With PBEsol ΔSCF on r²SCAN+rVV10 geometries, we obtain for a surface Ru atom (bonded to H, 6 Al and 4 Ru, and to C of the adsorbate; 0.1 Å above the adsorbate-free surface's top heavy atom) beside reacted HCOOH (split into CHO2 (on Al and Ru) and H (on Ru)) on bare RuAl(110) (coverage 1.00 per nm²) (remark: its lab check passed, but had no case like this; other products may be lower) a ΔBE(Ru 3d5/2) vs. the substrate peak of 0.44 eV.